compound & space group & case & functional & remark & result \\
\hline
La$_2$CrAlO$_6$ & P4/mmm, no. 123 & on the lattice of Ac2CrAlO6 & PBEsol & - & Voigt–Reuss–Hill shear modulus 107.1 GPa; modulus of elasticity (Hill average) 263.6 GPa; elastic modulus C$_{11}$ 306.8 GPa; elastic modulus C$_{12}$ 96.79 GPa; elastic modulus C$_{13}$ 85.85 GPa; elastic modulus C$_{33}$ 317.6 GPa \\
PbTe$_3$ & P4/nmm, no. 129 & - & MACE-MPA-0 (machine-learned potential) & - & Voigt–Reuss–Hill shear modulus 11.73 GPa; modulus of elasticity (Hill average) 31.90 GPa; elastic modulus C$_{11}$ 55.30 GPa; elastic modulus C$_{12}$ 43.08 GPa; elastic modulus C$_{13}$ 17.80 GPa; elastic modulus C$_{33}$ 74.51 GPa \\
SrPdGa & P$\bar{6}$2m, no. 189 & - & PET-OMat-S (machine-learned potential) & - & Voigt–Reuss–Hill shear modulus 12.49 GPa; modulus of elasticity (Hill average) 34.82 GPa; elastic modulus C$_{11}$ 58.93 GPa; elastic modulus C$_{12}$ 49.72 GPa; elastic modulus C$_{13}$ 51.63 GPa; elastic modulus C$_{33}$ 77.61 GPa \\
Zr$_4$NbCN$_4$ & R3m, no. 160 & - & MACE-MPA-0 (machine-learned potential) & - & Voigt–Reuss–Hill shear modulus 133.4 GPa; modulus of elasticity (Hill average) 343.0 GPa; elastic modulus C$_{11}$ 439.8 GPa; elastic modulus C$_{12}$ 175.4 GPa; elastic modulus C$_{13}$ 189.5 GPa; elastic modulus C$_{33}$ 408.8 GPa \\
HgCoS$_2$ & P6$_3$/mmc, no. 194 & - & MACE-MPA-0 (machine-learned potential) & doubtful: it relaxed to a cell whose proportions differ from the given one's by over 8% & Voigt–Reuss–Hill shear modulus 11.42 GPa; modulus of elasticity (Hill average) 31.07 GPa; elastic modulus C$_{11}$ 70.73 GPa; elastic modulus C$_{12}$ 36.38 GPa; elastic modulus C$_{13}$ 28.72 GPa; elastic modulus C$_{33}$ 35.00 GPa \\
MgYNO & Pca2$_1$, no. 29 & on the lattice of MgLaNO & r²SCAN & - & Voigt–Reuss–Hill shear modulus 36.29 GPa; modulus of elasticity (Hill average) 88.32 GPa; Poisson's ratio (Hill) 0.217; polycrystalline longitudinal sound velocity 5.141 km s⁻¹; v$_t$ (polycrystal) 3.091 km s⁻¹ \\
SnPtSSe$_3$ & Pm, no. 6 & - & MACE-MPA-0+D3(BJ) (machine-learned potential) & - & Voigt–Reuss–Hill shear modulus 21.11 GPa; modulus of elasticity (Hill average) 54.38 GPa; Poisson's ratio (Hill) 0.288 \\
HfTiO4 & Cmmm & - & PBEsol & - & Voigt–Reuss–Hill shear modulus 109.4 GPa; modulus of elasticity (Hill average) 283.1 GPa; Poisson's ratio (Hill) 0.294; polycrystalline longitudinal sound velocity 7.278 km s⁻¹; v$_t$ (polycrystal) 3.929 km s⁻¹ \\
AuCu$_2$GaS$_4$ & I$\bar{4}$2m, no. 121 & - & PET-OMat-S (machine-learned potential) & - & Voigt–Reuss–Hill shear modulus 17.04 GPa; modulus of elasticity (Hill average) 47.56 GPa; elastic modulus C$_{11}$ 88.61 GPa; elastic modulus C$_{12}$ 74.89 GPa; elastic modulus C$_{13}$ 68.16 GPa; elastic modulus C$_{33}$ 85.45 GPa \\
Zn$_2$Co & C2/m, no. 12 & - & PET-OMat-S (machine-learned potential) & - & Voigt–Reuss–Hill shear modulus 45.68 GPa; modulus of elasticity (Hill average) 120.5 GPa; highest phonon frequency at q = 0 for the cell used in the calculation 256.7 1/cm; Poisson's ratio (Hill) 0.319; polycrystalline longitudinal sound velocity 4.589 km s⁻¹; v$_t$ (polycrystal) 2.366 km s⁻¹ \\
Lu$_3$CoO & R$\bar{3}$c, no. 167 & - & PET-OMat-S (machine-learned potential) & - & Voigt–Reuss–Hill shear modulus 57.54 GPa; modulus of elasticity (Hill average) 142.7 GPa; elastic modulus C$_{11}$ 161.6 GPa; elastic modulus C$_{12}$ 70.16 GPa; elastic modulus C$_{13}$ 42.75 GPa; elastic modulus C$_{33}$ 188.3 GPa \\
MgAlAsSe & R3m, no. 160 & - & PET-OMat-S (machine-learned potential) & - & Voigt–Reuss–Hill shear modulus 25.31 GPa; modulus of elasticity (Hill average) 65.67 GPa; elastic modulus C$_{11}$ 95.49 GPa; elastic modulus C$_{12}$ 34.75 GPa; elastic modulus C$_{13}$ 30.51 GPa; elastic modulus C$_{33}$ 102.9 GPa \\
BaLa$_5$Se$_8$ & I$\bar{4}$, no. 82 & - & SevenNet-0 (machine-learned potential) & - & Voigt–Reuss–Hill shear modulus 20.86 GPa; modulus of elasticity (Hill average) 56.10 GPa; elastic modulus C$_{11}$ 95.60 GPa; elastic modulus C$_{12}$ 41.69 GPa; elastic modulus C$_{13}$ 40.18 GPa; elastic modulus C$_{33}$ 106.5 GPa \\
Cs$_2$ZnCdAs$_2$ & P$\bar{4}$m2, no. 115 & - & PET-OMat-S (machine-learned potential) & - & Voigt–Reuss–Hill shear modulus 8.65 GPa; modulus of elasticity (Hill average) 21.30 GPa; elastic modulus C$_{11}$ 42.26 GPa; elastic modulus C$_{12}$ 9.85 GPa; elastic modulus C$_{13}$ 6.81 GPa; elastic modulus C$_{33}$ 11.39 GPa \\
Sc$_4$CdCu$_2$Zn & R$\bar{3}$m, no. 166 & - & PET-MAD-S 1.6 (machine-learned potential) & - & Voigt–Reuss–Hill shear modulus 40.75 GPa; modulus of elasticity (Hill average) 104.7 GPa; elastic modulus C$_{11}$ 140.4 GPa; elastic modulus C$_{12}$ 56.10 GPa; elastic modulus C$_{13}$ 48.02 GPa; elastic modulus C$_{33}$ 144.0 GPa \\
MnPd$_5$ & Amm2, no. 38 & - & MACE-MPA-0 (machine-learned potential) & - & Voigt–Reuss–Hill shear modulus 43.49 GPa; modulus of elasticity (Hill average) 118.5 GPa; Poisson's ratio (Hill) 0.362; polycrystalline longitudinal sound velocity 4.386 km s⁻¹; v$_t$ (polycrystal) 2.037 km s⁻¹; Debye temperature from elastic wave velocities 273.9 K \\
Re3ZrS4Te4 & R3m & - & MACE-MPA-0 (machine-learned potential) & - & Voigt–Reuss–Hill shear modulus 21.56 GPa; modulus of elasticity (Hill average) 57.29 GPa; elastic modulus C$_{11}$ 108.0 GPa; elastic modulus C$_{12}$ 46.96 GPa; elastic modulus C$_{13}$ 32.17 GPa; elastic modulus C$_{33}$ 74.84 GPa \\
Zr2Pd2InP & I-42d & - & r²SCAN & - & Voigt–Reuss–Hill shear modulus 52.20 GPa; modulus of elasticity (Hill average) 138.5 GPa; elastic modulus C$_{11}$ 188.5 GPa; elastic modulus C$_{12}$ 101.0 GPa; elastic modulus C$_{13}$ 108.9 GPa \\
Ca$_3$Al$_3$Ge$_2$NbO$_{14}$ & P321, no. 150 & - & PBEsol & - & Voigt–Reuss–Hill shear modulus 38.31 GPa; modulus of elasticity (Hill average) 102.7 GPa; elastic modulus C$_{11}$ 138.9 GPa; elastic modulus C$_{12}$ 82.41 GPa; elastic modulus C$_{13}$ 75.99 GPa \\
Hg$_2$CdSeTe$_2$ & P3m1, no. 156 & - & PET-OMat-S (machine-learned potential) & - & Voigt–Reuss–Hill shear modulus 14.54 GPa; modulus of elasticity (Hill average) 38.50 GPa; elastic modulus C$_{11}$ 61.08 GPa; elastic modulus C$_{12}$ 26.98 GPa; elastic modulus C$_{13}$ 22.89 GPa; elastic modulus C$_{33}$ 61.00 GPa \\
Al5Zn & Pmma & - & MACE-MPA-0 (machine-learned potential) & - & Voigt–Reuss–Hill shear modulus 11.83 GPa; modulus of elasticity (Hill average) 33.70 GPa; Poisson's ratio (Hill) 0.424; polycrystalline longitudinal sound velocity 5.135 km s⁻¹; v$_t$ (polycrystal) 1.867 km s⁻¹; Debye temperature from elastic wave velocities 248.9 K \\
Al5P2BiSb2 & R3m & - & SevenNet-0 (machine-learned potential) & - & Voigt–Reuss–Hill shear modulus 21.02 GPa; modulus of elasticity (Hill average) 55.87 GPa; elastic modulus C$_{11}$ 83.00 GPa; elastic modulus C$_{12}$ 38.49 GPa; elastic modulus C$_{13}$ 37.77 GPa; elastic modulus C$_{33}$ 97.63 GPa \\
Sc4AsTeSeS & P2/m & - & PET-OMAD-S (machine-learned potential) & - & Voigt–Reuss–Hill shear modulus 52.10 GPa; modulus of elasticity (Hill average) 130.0 GPa; Poisson's ratio (Hill) 0.247; polycrystalline longitudinal sound velocity 5.529 km s⁻¹; v$_t$ (polycrystal) 3.203 km s⁻¹; Debye temperature from elastic wave velocities 388.8 K \\
CsNa$_5$As$_2$ & Immm, no. 71 & - & r²SCAN & - & Voigt–Reuss–Hill shear modulus 6.42 GPa; modulus of elasticity (Hill average) 16.95 GPa; Poisson's ratio (Hill) 0.319; polycrystalline longitudinal sound velocity 3.122 km s⁻¹; v$_t$ (polycrystal) 1.608 km s⁻¹ \\
BaMoSe$_3$ & Pm$\bar{3}$m, no. 221 & - & PBEsol & doubtful & Voigt–Reuss–Hill shear modulus 27.43 GPa; modulus of elasticity (Hill average) 74.18 GPa; elastic modulus C$_{11}$ 116.6 GPa; elastic modulus C$_{12}$ 67.26 GPa; Poisson's ratio (Hill) 0.352; polycrystalline longitudinal sound velocity 4.386 km s⁻¹ \\
Ca$_2$LiZn$_3$Al$_4$ & P$\bar{4}$m2, no. 115 & - & MACE-MPA-0 (machine-learned potential) & - & Voigt–Reuss–Hill shear modulus 23.66 GPa; modulus of elasticity (Hill average) 61.13 GPa; elastic modulus C$_{11}$ 66.22 GPa; elastic modulus C$_{12}$ 38.24 GPa; elastic modulus C$_{13}$ 40.42 GPa; elastic modulus C$_{33}$ 70.58 GPa \\
Cu$_2$ZnI$_4$ & Fmm2, no. 42 & - & MACE-MPA-0+D3(BJ) (machine-learned potential) & - & Voigt–Reuss–Hill shear modulus 11.85 GPa; modulus of elasticity (Hill average) 30.71 GPa; elastic modulus C$_{11}$ 33.53 GPa; elastic modulus C$_{12}$ 20.92 GPa; elastic modulus C$_{13}$ 20.20 GPa; elastic modulus C$_{33}$ 35.60 GPa \\
Zr3NbGa2C2 & P-6m2 & - & MACE-MPA-0 (machine-learned potential) & - & Voigt–Reuss–Hill shear modulus 74.20 GPa; modulus of elasticity (Hill average) 186.2 GPa; highest phonon frequency at q = 0 for the cell used in the calculation 459.5 1/cm; ΔE vs. P3m1 order 0.374 meV per atom; Poisson's ratio (Hill) 0.255; polycrystalline longitudinal sound velocity 5.800 km s⁻¹ \\
CaMgPH & P63mc & - & MACE-MPA-0 (machine-learned potential) & - & Voigt–Reuss–Hill shear modulus 34.67 GPa; modulus of elasticity (Hill average) 85.88 GPa; elastic modulus C$_{11}$ 103.5 GPa; elastic modulus C$_{12}$ 42.12 GPa; elastic modulus C$_{13}$ 30.73 GPa; elastic modulus C$_{33}$ 83.57 GPa \\
ScS$_2$ & C2/m, no. 12 & - & r²SCAN & - & Voigt–Reuss–Hill shear modulus 40.42 GPa; modulus of elasticity (Hill average) 104.5 GPa; Poisson's ratio (Hill) 0.293; polycrystalline longitudinal sound velocity 6.705 km s⁻¹; v$_t$ (polycrystal) 3.629 km s⁻¹ \\
Co$_8$Pt & I4/mmm, no. 139 & - & MEAM (force field) & - & Voigt–Reuss–Hill shear modulus 81.43 GPa; modulus of elasticity (Hill average) 215.3 GPa; elastic modulus C$_{11}$ 318.1 GPa; elastic modulus C$_{12}$ 133.3 GPa; elastic modulus C$_{13}$ 157.1 GPa; elastic modulus C$_{33}$ 283.8 GPa \\
TiPtPb & F$\bar{4}$3m, no. 216 & on the lattice of HfPtPb & r²SCAN & - & Voigt–Reuss–Hill shear modulus 40.73 GPa; modulus of elasticity (Hill average) 107.5 GPa; elastic modulus C$_{11}$ 146.7 GPa; elastic modulus C$_{12}$ 75.14 GPa; elastic modulus C$_{44}$ 44.42 GPa; Poisson's ratio (Hill) 0.319 \\